r²SCAN gives defect chalcopyrite ZnGa2Te4 (I-4, no. 82) a largest principal value of the r2SCAN BTE lattice thermal conductivity tensor at room temperature of 6.29 W/m·K.
r²SCAN predicts that the (210) facet of niobium platinum silicide NbPtSi (Pnma, no. 62) has a surface energy of 1.90 J/m2.